Simulation summary

formula; space group; case; experiment; theory; theoretical band-gap energy [eV]
strontium hafnate; Pm-3m; same cell size and shape as SrTiO3; unstrained SrHfO3 (cubic perovskite, Pm-3m): band gap 6.1 eV; HSEsol; 5.5
2H-CuGaO2; P63/mmc; -; CuGaO2 (phase not stated): optical gap 3.6 eV (direct absorption edge, at F and L points); hybrid DFT (HSE06); 2.5